crystal & symmetry & system & functional & remark & result \\
\hline
orthorhombic LuPt2Si & Pnma, #62 & r2SCAN-optimized geometry, lattice parameters a > b > c & hybrid DFT (HSE06) & - & ballistic conductance per unit area across the (111) plane 0.325 ×10¹⁵ S/m² \\
Al(EtCp)(CH3)2 adsorbed on Al/Ir-terminated IrAl(110) & - & - & optB88-vdW//rev-vdW-DF2 & the same calculation in rev-vdW-DF2 missed its lab check on binding energies & harmonic ΔG_ads at 200 °C, 10 Pa -1.15 eV; harmonic ΔG_ads at 300 °C, 10 Pa -0.79 eV; harmonic ΔG_ads at 400 °C, 10 Pa -0.44 eV \\
melt-quenched amorphous InGaZnO4 (quench rate 270 K/ps) & - & Zn atom (bonded to 5 O; 2.51 Å from the defect) at interstitial H (charge +1; as a hydroxyl; nearest metals Zn at 2.4 Å, Zn at 2.5 Å, Zn at 2.6 Å, Ga at 2.6 Å and In at 2.6 Å) & HSE06 on r2SCAN geometries & such values missed their lab check; a learned potential made the glass & electric quadrupole interaction constant C_Q(⁶⁷Zn) 15.3 MHz \\
amorphous oxide with a metal composition of In:Ga:Zn = 3:1:2 & - & H atom (of a hydroxyl; nearest O at 0.976 and 2.08 Å; its O has Zn at 2.08 Å (which has 5 O), In at 2.27 Å (6 O), In at 2.31 Å (4 O)) at interstitial H (charge -1; as a hydroxyl; nearest metals Zn at 2.3 Å, In at 2.4 Å, In at 2.7 Å, In at 2.8 Å and In at 3.0 Å) & HSE06 on r2SCAN geometries & such values missed their lab check, which had only other elements; a learned potential made the glass; metals trap two of the electrons, and in HSE06 such forms are almost never as stable as charge +1; includes a lasting rearrangement of the glass & ²H QCC (C_Q) 0.270 MHz; quadrupolar asymmetry parameter ηQ 0.04 \\
gaseous MoOF3⁻ & - & triplet, anion of: trifluorooxomolybdenum & ωB97X-D3(BJ) & - & stockholder (Hirshfeld) charge on Mo 0.64 e; stockholder (Hirshfeld) charge on O -0.48 e; q_Hirshfeld per F atom -0.40 e; Hirshfeld Nα − Nβ for the Mo atom 1.73; Hirshfeld Nα − Nβ for the O atom 0.03; per-atom F Hirshfeld spin population 0.08 \\
the gas-phase ion-pair formation e⁻ + SiMe(OSiH3) → SiMe⁺ + SiH3O⁻ + e⁻ & - & - & r2SCAN-D4//ωB97X-D3(BJ) & not checked against measurements & thermochemical threshold at 0 K 9.23 eV \\
amorphous In-Ga-Zn oxide (In:Ga:Zn = 3:1:1) & - & In atom (with a share of the trapped electrons; neighbours O at 2.16, 2.18, 2.18 and 2.59 Å; nearest metal Zn at 3.03 Å; 2.01 Å from the defect) at an O vacancy (charge 0; the missing O was bonded to 2 In and 1 Zn; nearest metals In at 2.0 Å, Zn at 2.1 Å, In at 2.6 Å, In at 2.7 Å and Ga at 3.4 Å) & r2SCAN ΔSCF & not checked against measurements; a learned potential made the glass; it may ionize in a larger cell & core-electron binding energy shift ΔCEBE of In 3d from the In mean in the defect-free film -0.70 eV \\
a Ga dangling bond (backed by two As and one O) near the interface of Al2O3 on cation-terminated In0.5Ga0.5As(001) & - & 0.5 Å into the In0.5Ga0.5As from interface 1, the upper cation-terminated (001) face of In0.5Ga0.5As against Al2O3, total charge -1, reaction: Ga-H + H in a bond of the channel → bare Ga + H2 & hybrid DFT (HSE06) & one path at one site in one model; the bonds that change differ from those named; not checked against measurements & energy of the initial state relative to the neutral dangling bond alone, H2 in the gas and an electron at the conduction edge of In0.5Ga0.5As 0.31 eV; energy of the transition state relative to the neutral dangling bond alone, H2 in the gas and an electron at the conduction edge of In0.5Ga0.5As 0.81 eV; energy of the final state relative to the neutral dangling bond alone, H2 in the gas and an electron at the conduction edge of In0.5Ga0.5As 0.49 eV \\
reaction GaCl2(OSiH3)(g) + e⁻ → GaCl(OSiH3)⁺(g) + Cl⁻(g) + e⁻ & - & - & PBE0-D3(BJ)//ωB97X-D3(BJ) & not checked against measurements & thermochemical threshold at 0 K 8.46 eV \\
TiN(111), with a full layer of NH in the places of the next N & - & reaction N-H* + Ru(EtCp)2 → N-Ru(EtCp)* + EtCpH (Ru(EtCp)2 = bis(ethylcyclopentadienyl)ruthenium), 0.93 nm² cell & r2SCAN+rVV10 & - & Ru-N distance of the bond formed in the reaction, in the product geometry 2.05 Å \\
gaseous CH2SiMe3 & - & name: trimethylsilylmethyl radical & ωB97M-V//ωB97X-D3(BJ) & not checked against measurements & vertical IE 8.63 eV; AIE (cation rearranges) 6.34 eV; VEA 0.54 eV; first VDE of the corresponding monoanion 1.15 eV \\
hexagonal TaN & P-6m2, #187 & WC-type crystal, 1D strain normal to (11-20), transverse cell dimensions held constant & DFT (r2SCAN) & - & longitudinal elastic constant CL in the small-strain limit 677 GPa \\
AlN (10-10) facet with one Al–NH2 bond per top Al and one N–H bond per top N & - & reaction N-H* + GaMe3 → N-GaMe2* + CH4 (first ligand exchange), in-plane supercell area of 0.93 nm² & HSE06-D3(BJ)//r2SCAN+rVV10 & r2SCAN+rVV10 missed its lab check on barriers; includes a rearrangement after desorption & overall Ea (max. rise from any state to a later state, incl. desorption) 1.45 eV \\
aqueous cleavage of the Si-O bond of Si(OH)3-OH by water (helped by H3PO4) & - & associative attack at 1 molar etchant, with 3 more water molecules included explicitly & ωB97M-V/C-PCM//B3LYP-D4 & this method missed its lab check; in ωB97M-V/SMD it lies below a neighboring minimum, so is no barrier from that side & Gibbs free energy of the first transition state (Si-O bond formation and 2 H transfers) relative to the separated reactants at 25 °C 94.0 kJ/mol; relative free energy of the second transition structure (H transfer) at 25 °C, with the sum of the isolated reactants set to zero 92.1 kJ/mol; ΔG(separated reactants → Si-O cleavage TS3) at 25 °C 70.8 kJ/mol \\
t-ZrO2 & - & Pt interstitial defect (Pt_i), using elemental reference phases for the atomic chemical potentials & hybrid DFT (HSE06) & a lower state may be missing; an unsure finite-size correction; a hybrid suits this metal reservoir poorly; not checked against measurements & defect formation energy ΔHD,q (q = +5, EF = EV) -7.09 eV \\
a regular O atom near the interface of amorphous SiO2 on amorphous InGaZnO4 & - & 1.6 Å into the amorphous SiO2 from interface 1, total charge +1, reaction: O-H → H on another O, sought towards the channel's middle & DFT (r2SCAN) & one path at one site in one model; only H's modes are counted, with one too many at the saddle; not checked against measurements & ZPE correction to Ea,fwd with ordinary hydrogen (protium) -0.118 eV; forward-barrier shift from zero-point motion with deuterium -0.083 eV; zero-point correction to the reverse barrier with hydrogen -0.125 eV; zero-point correction to the reverse barrier with deuterium -0.089 eV; zero-point energy correction to the reaction energy, with hydrogen 0.007 eV; ZPE correction to the reaction energy (D) 0.005 eV \\
isolated slab with 4 metal-atom layers built from bulk non-polar Pbcn Hf0.5Zr0.5O2 in the (110) orientation & - & clean slab, Hf and Zr on alternating planes, indexed to a 5.0 × 5.7 × 5.2 Å bulk cell & HSE06 on r2SCAN+rVV10 geometries & not checked against measurements & γ_surf (mean of both faces) 1.42 J/m^2; energy measured from that of the bulk P21/c monoclinic structure 518.7 meV per cation; bulk energy of the parent phase with respect to monoclinic P21/c bulk 84.5 meV per cation; size of the vacuum-level shift from one face to the other 0.00 eV \\
surface-bound CH3 on the Ni-terminated (100) plane of delta-phase Ni2Si (unit-cell axes b < a < c) & - & in-plane cell area 1.05 nm² & r2SCAN+rVV10//rev-vdW-DF2 & not checked against measurements & mean adsorption energy per adsorbate at 1.0 per nm² (negative values mean binding) -2.15 eV; mean adsorption energy per adsorbate at 3.8 per nm² (negative values mean binding) -2.14 eV; mean adsorption energy per adsorbate at 5.7 per nm² (negative values mean binding) -2.04 eV; mean adsorption energy per adsorbate at 6.7 per nm² (negative values mean binding) -1.98 eV; mean adsorption energy per adsorbate at 7.6 per nm² (negative values mean binding) -1.95 eV; mean adsorption energy per adsorbate at 8.6 per nm² (negative values mean binding) -1.82 eV \\
P_ad on RuAl(100) (Al termination) & - & phosphorus coverage of 1.4 nm⁻², most stable position & rev-vdW-DF2 & - & largest atomic displacement in the host lattice 0.09 Å; lattice distortion energy of the host 0.16 eV \\
amorphous oxide of In and Ga in the atomic ratio 1:1 & - & Ga atom (bonded to 4 O; 2.72 Å from the defect) at an O vacancy (charge 0; the missing O was bonded to 1 In and 2 Ga; nearest metals Ga at 1.6 Å, In at 1.6 Å, Ga at 2.7 Å, Ga at 3.0 Å and In at 3.2 Å) & LAK on r2SCAN geometries & such values missed their lab check; a learned potential made the glass & C_Q(⁷¹Ga) -27.2 MHz \\
reaction Rh(CH2CHCH2)(CO)2(g) + AlI3(g) + 1/2 H2(g) → RhAl(s) + CH3CHCH2(g) + 2 CO(g) + 3/2 I2(g) & - & - & optB88-vdW//rev-vdW-DF2 & this method missed its lab check, putting depositions too far uphill & electronic contribution to the reaction energy 1.36 eV; Gibbs free energy change at 200 °C for gaseous reactants and products each at 1 bar 0.11 eV; Gibbs free energy change at 300 °C for gaseous reactants and products each at 1 bar -0.15 eV; Gibbs free energy change at 400 °C for gaseous reactants and products each at 1 bar -0.40 eV \\
a free-standing (011) film of 8 cation layers cut from polar orthorhombic (Pca21) HfO2 & - & polar axis c, with 1 × (O added as a peroxide) on each face per 37 Å² cell & r2SCAN+rVV10 & not checked against measurements; it may have no barrier to the lower form; only metastable & effective CN in cation plane 7, counted from the surface toward which the polarization points 6.5; effective CN in cation plane 8, counted from the surface toward which the polarization points 5.8 \\
(55-7)/(-1-13)[1-10] asymmetric tilt CSL boundary (Σ = 3) in B1-phase MgO & - & - & DFT (r2SCAN) & - & distance from the centre of the largest interstitial void to the nearest atomic nucleus 2.17 Å \\
gas-phase reaction ZnH(NHtBu) → ZnH(NH2) + Me2C=CH2 & - & - & transition-state theory on ωB97M-V//PBE0-D3(BJ) & not checked against measurements & log10 k_uni (s⁻¹) in the high-pressure limit at 200 °C -17.2; log10 k_uni (s⁻¹) in the high-pressure limit at 300 °C -11.8; log10 k_uni (s⁻¹) in the high-pressure limit at 400 °C -8.1 \\